DFT results

According to r2SCAN meta-GGA, a neutral C vacancy in Ho2Mo2C3 (C2/m) (C-rich) has a formation energy of 1.67 eV. At the r2SCAN meta-GGA level, a v_O^{0} center in vanadium rhenium oxide (VReO4) (C2/m) (O-rich) shows a formation energy of 4.70 eV. At the r2SCAN meta-GGA level, a V_Sn^{0} center in hafnium tin oxide (HfSnO4) (P2/c) (Sn-rich) shows a formation energy of 11.56 eV. According to r2SCAN meta-GGA, a V_N^{0} center in lanthanum tantalum nitride (La3Ta2N6) (I4/mmm) (N-rich) has a formation energy of 3.30 eV. At the r2SCAN+rVV10 level, a neutral Cd vacancy in Ba2CdSb2 (Cmc21) (Cd-rich) shows a formation energy of 1.98 eV. At the r2SCAN meta-GGA level, a V_Mg^{0} center in antifluorite GeMg2 (Mg-rich) shows a formation energy of 1.60 eV. According to r2SCAN+rVV10, a V_Ag^{0} center in Ag2GeS2Te (Imm2) (Ag-rich) has a formation energy of 0.49 eV. According to r2SCAN+rVV10, a neutral Se vacancy in Rb2TeSe4 (C2/m) (Se-rich) has a formation energy of 0.77 eV. According to r2SCAN meta-GGA, a V_Si^{0} center in ordered Ge0.125Si0.875 (P-43m) (Si-rich) has a formation energy of 3.84 eV. At the r2SCAN meta-GGA level, a V_O^{0} center in X2-O5Sc2Si (C2/c) (O-rich) shows a formation energy of 6.05 eV. At the r2SCAN meta-GGA level, a neutral Sn vacancy in ScAgSn2 (P4/mmm) (Sn-rich) shows a formation energy of 0.43 eV. At the r2SCAN meta-GGA level, a V_Zn^{0} center in ordered Mg0.8Zn0.2Se (P21) (Zn-rich) shows a formation energy of 4.40 eV. At the r2SCAN meta-GGA level, a V_Cu^{0} center in kesterite Cu2SiTe4Zn (Cu-rich) shows a formation energy of 0.14 eV. According to r2SCAN+rVV10, a V_Zn^{0} center in Cu2Se2SiTe2Zn (C2) (Zn-rich) has a formation energy of 1.20 eV. According to r2SCAN meta-GGA, a V_Sr^{0} center in intermetallic Sr2Ag2Al (Fdd2) (Sr-rich) has a formation energy of 1.61 eV. At the r2SCAN+rVV10 level, a V_In^{0} center in samarium indium telluride (Sm2InTe) (Cmcm) (In-rich) shows a formation energy of 2.69 eV.